Calculated properties

Crystal & System & Functional & Remark & Result \\
\hline
the reaction Al(CH3)F2* → AlF2* + CH3* on W(110) & - & RPBE//rev-vdW-DF2 & this method puts whole depositions too far uphill & energy change of the surface reaction, each species adsorbed on its own -0.21 eV \\
SiIOCH(CH$_3$)$_2$(a) → CH$_3$CH(CH$_3$)O(a) + SiI(a) on the Si-terminated (111) surface of TiSi$_2$ with the C54 structure & - & harmonic transition-state theory on optB88-vdW//rev-vdW-DF2 & the same calculation in rev-vdW-DF2 missed its lab check on barriers & log10 of the forward rate constant in s⁻¹ at 200 °C 4.4; log10 of the forward rate constant in s⁻¹ at 300 °C 5.7; log10 of the forward rate constant in s⁻¹ at 400 °C 6.6; log10(k$_{rev}$/s⁻¹) at 300 °C, per site at unit coverages 8.3 \\
neutral Mg atom interacting with a neutral W atom in vacuum & lowest-energy electronic state found & scalar-relativistic r2SCAN & - & energy of the next electron configuration found above the lowest at 0.9 Å separation 0.50 eV; energy of the next electron configuration found above the lowest at 1 Å separation 0.42 eV; energy of the next electron configuration found above the lowest at 1.1 Å separation 0.01 eV; energy of the next electron configuration found above the lowest at 1.2 Å separation 0.44 eV; energy of the next electron configuration found above the lowest at 1.3 Å separation 0.82 eV; energy of the next electron configuration found above the lowest at 1.4 Å separation 0.84 eV \\
amorphous HfO2 with 6.7 OH per nm² & reaction [CH3S]* + Hf(NMe2)4 → NMe2* + [CH3S]Hf(NMe2)3 (Hf(NMe2)4 = tetrakis(dimethylamido)hafnium) at a full inhibitor layer of methanethiol (bound by MeSH + OH* → CH3S* + H2O; 3.3 per nm²), 1.19 nm² cell & rev-vdW-DF2//r2SCAN+rVV10 & not checked against measurements; from a constrained structure, not a true saddle; one patch of a glass that a learned potential made; the products lie above the transition state & energy of the transition state with respect to the separated reactants -0.20 eV \\
gaseous Mo(acac) & name: (acetylacetonato)molybdenum & r2SCAN-D4//ωB97X-D3(BJ) & the quartet is spin-contaminated, so the true gap may differ much; a ground state's spin is unsure & electronic energy difference E(quartet) − E(sextet) -0.12 eV \\
gas-phase dissociation ZnCpCl⁻ (rearranged) → ZnCp + Cl⁻ & - & ωB97M-V//ωB97X-D3(BJ) & not checked against measurements & ΔE of dissociation at 0 K 1.42 eV \\
Ba/Ta co-doped tetragonal ZrO$_2$ (P42/nmc) with 3.12% Ba and 6.25% Ta on the cation sites & zero stress, one Zr$_{29}$Ta$_2$BaO$_{64}$ special quasirandom structure (SQS) & hybrid DFT (HSE06) & not checked against measurements; the tetragonal cell is distorted, and is tetragonal only on average & shortest cell edge in the pseudocubic setting 5.109 Å; intermediate pseudocubic lattice parameter 5.118 Å; longest edge of the pseudocubic cell 5.315 Å \\
the reaction AlH3Br* + TaBr4* → TaHBr4* + AlH2Br* on Al-terminated Al3Ta(110) & - & optB88-vdW//rev-vdW-DF2 & this method puts whole depositions too far uphill & energy change of the surface reaction, each species adsorbed on its own 0.09 eV \\